When Mg3RbCs2H9 (R-3m) is calculated with r2SCAN shifted to the HSE06 gap, the direct optical absorption onset E_onset at 1 μm⁻¹ is 4.57 eV, the calculated offset of the absorption onset above the band gap is 0.75 eV, the direct optical absorption onset E_onset at 10 μm⁻¹ is 5.32 eV, the α at 589 nm (direct transitions only) is 0.00 per μm and the theoretical maximum power conversion efficiency of a 0.5 μm thick solar cell from direct absorption is 0.0 %.
We ran r2SCAN+U shifted to the HSE06 gap on Bi6VO16P2 (C2) and found that its direct optical absorption onset E_onset at 1 μm⁻¹ is 3.80 eV, its calculated offset of the absorption onset above the band gap is 0.21 eV, its direct optical absorption onset E_onset at 10 μm⁻¹ is 4.37 eV, its α at 589 nm (direct transitions only) is 0.00 per μm and its theoretical maximum power conversion efficiency of a 0.5 μm thick solar cell from direct absorption is 0.2 %.
We ran r2SCAN shifted to the HSE06 gap on AlAcTeO6 (P-31c) and found that its direct optical absorption onset E_onset at 1 μm⁻¹ is 5.84 eV, its calculated offset of the absorption onset above the band gap is 0.54 eV, its direct optical absorption onset E_onset at 10 μm⁻¹ is 6.19 eV, its α at 589 nm (direct transitions only) is 0.00 per μm and its theoretical maximum power conversion efficiency of a 0.5 μm thick solar cell from direct absorption is 0.0 %.
We ran r2SCAN shifted to the HSE06 gap on ZrAlSbO6 (P42nm) and found that its direct optical absorption onset E_onset at 1 μm⁻¹ is 5.36 eV, its calculated offset of the absorption onset above the band gap is 0.96 eV, its direct optical absorption onset E_onset at 10 μm⁻¹ is 5.81 eV, its α at 589 nm (direct transitions only) is 0.00 per μm and its theoretical maximum power conversion efficiency of a 0.5 μm thick solar cell from direct absorption is 0.0 %.
We ran r2SCAN shifted to the HSE06 gap on BiPrRa2O6 (R-3) (remark: 4f levels left out) and found that its direct optical absorption onset E_onset at 1 μm⁻¹ is 4.12 eV, its calculated offset of the absorption onset above the band gap is 0.51 eV, its direct optical absorption onset E_onset at 10 μm⁻¹ is 4.36 eV, its α at 589 nm (direct transitions only) is 0.00 per μm and its theoretical maximum power conversion efficiency of a 0.5 μm thick solar cell from direct absorption is 0.1 %.
When MnSb4O6Cl2 (P212121) is calculated with r2SCAN+U shifted to the HSE06 gap, the direct optical absorption onset E_onset at 1 μm⁻¹ is 3.86 eV, the calculated offset of the absorption onset above the band gap is 0.20 eV, the direct optical absorption onset E_onset at 10 μm⁻¹ is 4.26 eV, the α at 589 nm (direct transitions only) is 0.00 per μm and the theoretical maximum power conversion efficiency of a 0.5 μm thick solar cell from direct absorption is 0.3 %.
When Ba3H5I (Cmcm) is calculated with r2SCAN shifted to the HSE06 gap, the direct optical absorption onset E_onset at 1 μm⁻¹ is 3.77 eV, the calculated offset of the absorption onset above the band gap is 0.30 eV, the direct optical absorption onset E_onset at 10 μm⁻¹ is 4.14 eV, the α at 589 nm (direct transitions only) is 0.00 per μm and the theoretical maximum power conversion efficiency of a 0.5 μm thick solar cell from direct absorption is 0.4 %.
We ran r2SCAN+rVV10 shifted to the HSE06 gap on C4H3N2O3PZn (P21/c) and found that its direct optical absorption onset E_onset at 1 μm⁻¹ is 4.21 eV, its calculated offset of the absorption onset above the band gap is 0.03 eV, its direct optical absorption onset E_onset at 10 μm⁻¹ is 4.83 eV, its α at 589 nm (direct transitions only) is 0.00 per μm and its theoretical maximum power conversion efficiency of a 0.5 μm thick solar cell from direct absorption is 0.0 %.
We ran r2SCAN+rVV10 shifted to the HSE06 gap on C6H4LiNO3 (C2/c) and found that its direct optical absorption onset E_onset at 1 μm⁻¹ is 3.94 eV, its calculated offset of the absorption onset above the band gap is 0.08 eV, its direct optical absorption onset E_onset at 10 μm⁻¹ is 3.95 eV, its α at 589 nm (direct transitions only) is 0.00 per μm and its theoretical maximum power conversion efficiency of a 0.5 μm thick solar cell from direct absorption is 0.1 %.
When orthorhombic VLi3F6 is calculated with r2SCAN+U shifted to the HSE06 gap, the direct optical absorption onset E_onset at 1 μm⁻¹ is 7.17 eV, the calculated offset of the absorption onset above the band gap is 3.49 eV, the direct optical absorption onset E_onset at 10 μm⁻¹ is 7.39 eV, the α at 589 nm (direct transitions only) is 0.00 per μm and the theoretical maximum power conversion efficiency of a 0.5 μm thick solar cell from direct absorption is 0.1 %.
When NpBaLi2F8 (C2) is calculated with r2SCAN shifted to the HSE06 gap, the direct optical absorption onset E_onset at 1 μm⁻¹ is 4.15 eV, the calculated offset of the absorption onset above the band gap is 0.11 eV, the direct optical absorption onset E_onset at 10 μm⁻¹ is 7.00 eV, the α at 589 nm (direct transitions only) is 0.00 per μm and the theoretical maximum power conversion efficiency of a 0.5 μm thick solar cell from direct absorption is 0.0 %.
We ran r2SCAN+U shifted to the HSE06 gap on alluaudite-like NaCo3H2P3O12 and found that its direct optical absorption onset E_onset at 1 μm⁻¹ is 4.94 eV, its calculated offset of the absorption onset above the band gap is 0.44 eV, its direct optical absorption onset E_onset at 10 μm⁻¹ is 6.73 eV, its α at 589 nm (direct transitions only) is 0.00 per μm and its theoretical maximum power conversion efficiency of a 0.5 μm thick solar cell from direct absorption is 0.0 %.